According to r2SCAN+rVV10, C₈H₁₁N₅ (space group P1̄) has a distance to the next valence band of 0.01 eV.
According to HSE06, IrCu₂Na₃O₆ (space group C2/m) has a computed least direct gap of 0.50 eV.
According to r2SCAN, Pd₄W (space group R3̄m) (remark: metallic, and in good metals electrons carry most of the heat) has a bulk over shear modulus of 6.90, a longitudinal sound speed of 4.31 km/s, a transverse sound speed of 1.50 km/s, a mean sound speed of 1.71 km/s, a Debye temperature of 206 K and a minimum lattice thermal conductivity of 0.67 W/(m K).
According to r2SCAN, Pd8AsP2 (space group C2/m) has an interband ε2 (3 eV) of 12 and an interband ε2 (5 eV) of 7.1.
According to r2SCAN, CuPd₁₂La₄ (space group Im3̄m) has a mean Bader charge (La) of 1.54 e, a mean Bader charge (Pd) of -0.51 e and a mean Bader charge (Cu) of -0.01 e.
According to r2SCAN+rVV10, C₁₂H₃₄N₂Nd₂O₂₆P₄ (space group P1̄) has a mean Bader charge (N) of -1.07 e, a mean Bader charge (H) of 0.37 e, a mean Bader charge (Nd) of 2.37 e, a mean Bader charge (C) of 0.51 e, a mean Bader charge (P) of 3.69 e and a mean Bader charge (O) of -1.39 e.
According to r2SCAN, Al₃ZnY₃Ge₂ (space group P6̄2m) has a nearest neighbours (Zn–Al) of 2.67 Å, a nearest neighbours (Al–Ge) of 2.75 Å and a nearest neighbours (Y–Zn) of 2.83 Å.
According to r2SCAN+rVV10, SrTe₂ (space group Pnma) has a mean Bader basin volume (Sr) of 19.8 Å³ and a mean Bader basin volume (Te) of 39.5 Å³.
According to r2SCAN, TiNd₂O₅ (space group Pnma) has an elastic constant (C11) of 184 GPa, an elastic constant (C12) of 90.8 GPa, an elastic constant (C13) of 106 GPa, an elastic constant (C22) of 235 GPa, an elastic constant (C23) of 114 GPa and an elastic constant (C33) of 200 GPa.
According to r2SCAN+rVV10, PmLa₂Tl₃S₆ (space group C2/m) has a mean electron mass of 1.50 electron masses.
According to r2SCAN, Al₂ZnAg₃ (space group Pmmn) has a states at the Fermi level per eV per atom of its element (Ag 4d) of 0.045, a states at the Fermi level per eV per atom of its element (Zn 3d) of 0.009 and a states at the Fermi level per eV per atom of its element (Al 3p) of 0.32.
At the r2SCAN level, Rh₅Ge₇ (space group I4mm) shows a plasma frequency of 2.64 eV, a rms Fermi velocity of 3.06 ×10⁵ m/s, a resistivity times mean free path of 23.1 ×10⁻¹⁶ Ω m², a lowest plasma frequency of 2.60 eV, a highest plasma frequency of 2.66 eV and a resistivity times mean free path along best axis of 22.6 ×10⁻¹⁶ Ω m².
At the r2SCAN level, In₂ZnAgBa (space group Imm2) shows a resistivity times mean free path along worst axis of 19.7 ×10⁻¹⁶ Ω m².
At the r2SCAN level, Pd₃RhY₄ (space group Pmm2) shows a bulk modulus of 91 GPa.
According to r2SCAN+rVV10, C10H12N8O4 (space group C2/c) has a mean electron mass of 13.00 electron masses.
At the r2SCAN+U level, NpTl₂RbF₈ (space group I4̄m2) shows a sizes of spin moments (with spin-orbit coupling, Np) of 1.72 μB and a net spin moment (with spin-orbit coupling) of 1.89 μB per formula unit.